- La4Zn4Al3In (space group Pm), -2.25% strain applied along the [100] axis: MGGAC average DOS within approximately ±0.4 eV of the Fermi level 0.509 states/eV per atom
- In2Al4As3P3 (space group P3m1), -1.5% biaxial strain in the (0001) plane: PET-OMAD-S (machine-learned potential) volume 22.8 Å^3/atom
- Ta3Nb3Pt2 (space group Pmm2): TM average DOS within approximately ±0.2 eV of the Fermi level 1.186 states/eV per atom
- triuranium silicide (space group I4/mcm), biaxially strained by +2.4% in the (100) plane: HISS energy relative to the unstrained structure 23.09 meV per atom, average in-plane stress (σ_xx + σ_yy)/2 (tensile > 0) 7.615 GPa
- Pt2SSe3, 2D sheet, at the lattice parameters of Ge2SSe3: r²SCAN (remark: doubtful) electron affinity χ 4.54 eV
- Al4B2N2As3P (space group P1), under 15 GPa: TASK strong-absorption edge at α = 10 × 10⁴ cm⁻¹ 3.235 eV, reflectivity R(λ = 589 nm) 24.55 %, RI at 589 nm 2.963, 589 nm extinction coefficient 0.068, RI at 193 nm 2.843, 193 nm extinction coefficient 2.088
- In2TiFCl4 (space group P4/mmm): HSE06 maximum local spin moment 0.877 μB
- V2Se5 (space group Pmmn): MVS strong-absorption edge at α = 10 × 10⁴ cm⁻¹ 0.835 eV, reflectivity R(λ = 589 nm) 33.35 %, RI at 589 nm 3.344, 589 nm extinction coefficient 1.094, RI at 193 nm 1.119, 193 nm extinction coefficient 1.072
- As4Se2S3 (space group C2/c): r2SCAN+D3(BJ) median of the optical transition energies 4.033 eV
- Li3AcAs2 (space group P-3m1): HSE06 calculated E_g^dir 1.462 eV, orientationally averaged effective hole mass (harmonic average) 0.354 mₑ, shear modulus (VRH average) 39.13 GPa, E_VRH 93.60 GPa, elastic stiffness coefficient c11 109.2 GPa, elastic stiffness coefficient c12 19.66 GPa
- antimony triiodide (space group P-31m): HLE17 calculated E_g^dir 2.230 eV [lab value: SbI3 (R-3): band gap = 2.3 eV]
- YPd5Te (space group P4/mmm): r²SCAN volume 18.4 Å^3/atom